| Compound | Space group | Functional | Average of the 6 shortest interatomic distances from the P site [Å] |
|---|---|---|---|
| P$_{4}$Se$_{4}$Br$_{3}$Cl | Cm, No. 8 | r²SCAN+D3(BJ) | 2.712 |
| PSeCl | P2$_{1}$/m, No. 11 | rVV10 | 2.632 |